When a sheet of NbTaS2Se2 is calculated with PBE+SOC, the calculated energy gap is 0.00 eV.
When a neutral W vacancy (next to 8 Al and 2 Pt) in W2PtCuAl8 in P4/mmm (24-atom cell) is calculated with r²SCAN, the density of states N(E) averaged over approximately EF ± 0.4 eV is 0.329 states/eV per atom.
We ran HSE06@PBE on the (10-10) surface of Li2HCl in R-3m (4.8 Å film) and found that its EA is 1.94 eV.
When the (100) surface of LaTeF in P4/nmm (4.3 Å film) is calculated with PBE+D3(BJ) (remark: doubtful: it includes the strain energy of another functional's geometry), the E_surf is 0.59 J/m2.
When the (001) surface of Fe2RhCo in Cmcm (6.2 Å film) is calculated with PBE, the E_surf is 2.04 J/m2.
When I substituting for S (site 1 of 4) in Mo3S4SeTe in Cm (1 in 20) is calculated with PBE+D3(BJ), the substitution energy E_sub is 2.22 eV.
We ran PBE on the point defect Ta_Hf⁰ in TaHfC2 in #166 (cell size N_atoms = 28) and found that its mean outward displacement of first-shell atoms from the defect site is -0.033 Å and its maximum host-atom displacement is 0.034 Å.
When Ag2Na in #227 is calculated with r²SCAN, the density of states N(E) averaged over approximately EF ± 0.4 eV is 0.276 states/eV per atom.